DFT results

| Compound | Space group | Method | Remark | Theoretical density [g/cm³] |
|---|---|---|---|---|
| Au₃InBi | #11 | r²SCAN | elastically unstable | 13.7 |